Computed values

1. •Si≡O3 defect near the interface of SiO2 on Si-strained Si0.75Ge0.25(110), distance from interface 2 into the amorphous SiO2: 4.3 Å: r2SCAN (remark: one site in one model; one charge is only metastable; a lower electronic state wasn't relaxed; the same calculation in HSE06 missed its lab check) 0/-1 trap level above the Si0.75Ge0.25 valence band edge 1.35 eV